Cu (copper) (Fm-3m, cubic), helium interstitial at an intrinsic-type stacking fault with (111) fault plane
functional: RPBE on r2SCAN geometries
remark: not checked against measurements
segregation energy at the lowest-energy site in the fault (negative = bound): -0.046 eV

amorphous In-Ga oxide (In:Ga = 2:1), O atom (bonded to 2 In and 1 Ga; 3.44 Å from the defect) at interstitial H (charge +1; as a hydroxyl; nearest metals Ga at 2.4 Å, In at 2.4 Å, Ga at 2.6 Å, Ga at 2.6 Å and In at 2.8 Å)
functional: LAK on r2SCAN geometries
remark: such values missed their lab check; a learned potential made the glass; includes a lasting rearrangement of the glass
¹⁷O quadrupolar coupling constant C_Q: 3.60 MHz

initially bare bixbyite In2O3(111), after adsorbing 3.4 HCl per nm², reaction HCl(g) → HCl(surface, split or whole), 1.78 nm² cell
functional: RPBE//r2SCAN+rVV10
remark: not checked against measurements
mean ΔE_rxn from zero up to this coverage: -1.24 eV
mean differential reaction energy over the coverage step from 1.7 per nm² to this coverage: -0.69 eV

amorphous InGaZnO4 with 6.9 OH groups/nm², surface Ga atom (bonded to 4 O, and to N of the adsorbate; 0.8 Å below the adsorbate-free surface's top heavy atom) beside intact adsorbed Zr(NMe2)4, coverage 0.86 per nm²
functional: r2SCAN on r2SCAN+rVV10 geometries
remark: one small patch, and a learned potential made the glass; the surface is metastable, as it has a lower form; at best metastable, as a reacted form is lower
ground-state Bader charge of Ga: 1.89 e
QTAIM charge of Ga in the presence of the core hole, including the hole's charge: 2.26 e

Mo (Im-3m), Al-Al pair (Al on Mo's site), 108-site supercell, 3.15 Å apart, on lattice sites 3.15 Å apart, sharing 4 host neighbours
functional: r2SCAN
V_rel(pair) − ΣV_rel(isolated defects): 0.3 Å^3
maximum displacement d_max of the host atoms: 0.05 angstrom
net Bader charge of aluminum: 1.02 e
shortest Al-Mo interatomic distance: 2.76 angstrom
Al off-site displacement: 0.00 angstrom

gaseous BMe(NMe3), name: methyl(trimethylamine)boron
functional: binary-encounter-Bethe (BEB) theory on Hartree-Fock orbitals with an ωB97M-V threshold
remark: not checked against measurements
total ionisation cross section σ_ion for 8 eV electrons: 1.24 Å²
total ionisation cross section σ_ion for 10 eV electrons: 2.22 Å²
total ionisation cross section σ_ion for 12 eV electrons: 2.95 Å²
total ionisation cross section σ_ion for 15 eV electrons: 4.10 Å²
total ionisation cross section σ_ion for 20 eV electrons: 7.23 Å²
total ionisation cross section σ_ion for 30 eV electrons: 12.0 Å²

a-Si3N4 surface bearing 4.3 NH2 groups and 4.3 NH groups per nm², reaction N-H* + butanal → N-(butanal·H)*, 1.16 nm² cell
functional: rev-vdW-DF2//r2SCAN+rVV10
remark: not checked against measurements; includes a surface proton's move; its edge-sharing tetrahedra may be unusually reactive; one patch of a glass that a learned potential made; the slab has a lower form
ΔEr for forming the adsorbed products from the non-interacting reactants, with the surface annealed: -0.23 eV

(2×1)-reconstructed Si(100) surface with each dimer atom capped by one H, F atom (in C5H6F3O2; bonded to C; one of 3 alike) of reacted trifluoroacetylacetone (enol) (turned into C5H6F3O2 (with H from the slab, on Si)), coverage 0.85 per nm²
functional: HSE06 ΔSCF on r2SCAN+rVV10 geometries
remark: not checked against measurements; other products may be lower
core-level F 1s binding-energy shift (relative to F bonded to C in gaseous Htfac): -1.72 eV

water interstitial (H2O or 2 OH) in amorphous In-Ga-Zn oxide of atomic ratio In:Ga:Zn = 4:2:3, at a site beside a void where it rests at charge 0 as two hydroxyls, with O bonded to In at 2.19 Å, In at 2.19 Å, Ga at 2.29 Å, and O bonded to In at 2.13 Å, In at 2.16 Å, Fermi level at the conduction band minimum, against water vapour
functional: HISS
remark: a learned potential made the glass; not checked against measurements, and a related check on crystals missed; without dispersion; one site in one model
formation energy of the defect in the 0 charge state: -0.54 eV

the gas-phase reaction WCl5 + H2O → WCl4(OH) + HCl
functional: ωB97M-V//PBE0-D3(BJ)
remark: not checked against measurements; spin-orbit coupling is treated only roughly
ΔrH(298 K): -15.6 kJ mol⁻¹
ΔG_rxn at 298 K and 1 bar: -18 kJ mol⁻¹
ΔG_rxn at 500 K and 1 bar: -21 kJ mol⁻¹
ΔG_rxn at 700 K and 1 bar: -24 kJ mol⁻¹

amorphous SiO2 with 4.1 OH/nm², reaction [C6H4N3]* + MoO2Cl2 → Cl* + [C6H4N3]MoO2Cl at a full inhibitor layer of benzotriazole (bound by benzotriazole + OH* → C6H4N3* + H2O; 2.1 per nm²), less one molecule per cell,, 1.45 nm² cell, gas at 10 Pa
functional: transition-state theory on ωB97M-V//r2SCAN+rVV10
remark: not checked against measurements; an unconfirmed saddle; one patch of a glass that a learned potential made; the reference layer relaxed to a lower form; the slab has a lower form; with estimated vibrations
log k (base 10, k in s⁻¹) for the surface reaction from the adsorbed state at 400 °C: 1.3

rock-salt ZnO doped with 41.7 at.% Mg (cation basis), stress-free, one quasi-random Zn28Mg20O48 cell
functional: HSE06 on r2SCAN+rVV10 geometries
remark: not checked against measurements
valence band edge relative to the wurtzite VBM, with levels aligned at the anions: 0.46 eV
E_CBM − E_CBM(wurtzite), aligned at the anions: 0.70 eV

pristine RuAl (110) facet, C atom (in CH3; bonded to 3 H, and to 2 Ru of the surface) of reacted GaMe3 (split into CH3Ga (on Ru), CH3 (on Ru) and CH3 (on Al and Ru)), coverage 1.00 per nm²
functional: RPBE ΔSCF on r2SCAN+rVV10 geometries
remark: not checked against measurements; other products may be lower
C 1s CLS (ref.: C bonded to 3 H and Ga in GaMe3 gas, WF of adsorbate-free surface added): -1.02 eV

clean Rh(111) surface, C atom (bonded to 3 H and C) of intact adsorbed BuSH, coverage 1.01 per nm²
functional: PBEsol ΔSCF on r2SCAN+rVV10 geometries
remark: not checked against measurements; at best metastable, as a reacted form is lower
core-level C 1s binding-energy shift (relative to C bonded to 3 H and C in gaseous BuSH, after adding the adsorbate-free surface's work function): -1.13 eV

gaseous NbO2F⁺, doublet, cation of: fluorodioxoniobium
functional: ωB97X-D3(BJ)
shortest central atom–ligand distance d(Nb–O): 1.657 angstrom
longest Nb–O distance from the central atom to a ligand: 1.837 angstrom
Nb–F distance: 1.822 angstrom
smallest F–Nb–O bond angle: 109 °
∠(F–Nb–O)_max: 111 °
angle subtended at Nb by two O atoms: 99 °

the reaction CH3C(O)2CHC(CH3)O* → CH3C(CH)O* + CH3C(O)O* on Ir(211)
functional: harmonic transition-state theory on RPBE//rev-vdW-DF2
base-10 logarithm of the forward reaction rate constant in s⁻¹ at 200 °C: 10.1
base-10 logarithm of the forward reaction rate constant in s⁻¹ at 300 °C: 10.7
base-10 logarithm of the forward reaction rate constant in s⁻¹ at 400 °C: 11.1
log10 of the backward rate constant in site⁻¹ s⁻¹ at 300 °C and unit coverages: -10.8

a C dangling bond (backed by three Si) with B in place of the C near the interface of SiO2 on the polar faces of 4H-SiC, 0.9 Å into the 4H-SiC from interface 2, the C face, (000-1), of 4H-SiC against SiO2
functional: HISS
remark: one site in one model; the same calculation in HSE06 missed its lab check
+1/0 CTL referenced to the 4H-SiC VBM: 0.07 eV
0/-1 CTL referenced to the 4H-SiC VBM: 2.69 eV

Ru(0001), with a quarter layer of O in hcp hollows (2×2), C atom (bonded to 3 H and N; C-N 1.42 Å; one of 2 alike) of intact adsorbed ZrCp(NMe2)3, coverage 0.99 per nm²
functional: r2SCAN ΔSCF on r2SCAN+rVV10 geometries
remark: not checked against measurements
ΔBE(C 1s) vs. C bonded to 3 H and N in CpZr(NMe2)3(g), after adding the work function Φ of the adsorbate-free surface: -0.63 eV
initial-state part of the C 1s shift (relative to C bonded to 3 H and N in gaseous ZrCp(NMe2)3, after adding the adsorbate-free surface's work function): 1.90 eV
final-state (screening) part of the C 1s shift (relative to C bonded to 3 H and N in gaseous ZrCp(NMe2)3, after adding the adsorbate-free surface's work function): -2.53 eV

α-molybdenum ditelluride, Re at the Mo position
functional: HSE06
remark: spin-orbit coupling matters here, and is left out; less sure for a partly filled d or f shell
trap level Et − Ev (1+/0): 0.74 eV
trap depth Ec − Et (1+/0): 0.47 eV
trap level Et − Ev (0/1−): 1.05 eV
trap depth Ec − Et (0/1−): 0.16 eV

the gas-phase dissociative electron attachment e⁻ + SnMeBr2 → SnBr2 + CH3⁻
functional: PBE0-D3(BJ)//ωB97X-D3(BJ)
remark: not checked against measurements
thermodynamic threshold (T = 0 K): 1.11 eV

oxidation of the Ge–Sn linkage in the GeSn model compound GeF3–SnH3 with AcOOH in H2O, 3 further explicit waters, etchant at 1 mol/L, multistep oxidation
functional: ωB97M-V/SMD//B3LYP-D4
remark: this method missed its lab check
electronic energy ΔE of the prereaction complex referenced to the free reactants: -28.9 kJ mol⁻¹
electronic energy of the first intermediate relative to the separated reactants (with the bond whole): -36.3 kJ/mol
electronic energy of the second transition state relative to the separated reactants (Sn-O forms, Ge-Sn breaks and H transfer): -1.3 kJ/mol
electronic energy of the second intermediate relative to the separated reactants (with the bond broken and nothing in its place): -33.0 kJ/mol
electronic energy of the hydrogen-transfer transition state (TS3) referenced to the infinitely separated reactants: -7.3 kJ mol⁻¹
electronic energy of the third intermediate relative to the separated reactants (with the bond broken and nothing in its place): -35.8 kJ/mol

gaseous MoCl(NCMe)⁺, cation of: (acetonitrile)chloromolybdenum
functional: ωB97M-V//ωB97X-D3(BJ)
ground-state spin multiplicity (2S + 1): 5

Xe + Re system (two neutral atoms in free space), lowest electronic state found, head-on collision, by centre-of-mass energy
functional: scalar-relativistic MP2
remark: not checked against measurements; lacks spin-orbit coupling, which matters here
minimum approach distance at an energy of 1 eV: 2.669 angstrom
minimum approach distance at an energy of 3 eV: 2.259 angstrom
minimum approach distance at an energy of 10 eV: 1.898 angstrom
minimum approach distance at an energy of 30 eV: 1.600 angstrom
minimum approach distance at an energy of 100 eV: 1.292 angstrom

RuSi(110) (CsCl prototype, Ru/Si termination) with Mo on one Si site 4.2 Å deep
functional: rev-vdW-DF2
vertical position of Mo above the clean surface's outermost atoms: -4.12 angstrom
distance of Mo from the ideal lattice position: 0.10 angstrom
distance between Mo and the closest Ru atom: 2.50 angstrom
distance between Mo and the closest Si atom: 2.92 angstrom
Bader effective charge of Mo: 0.88 e
maximum host-atom displacement Δr_max: 0.12 angstrom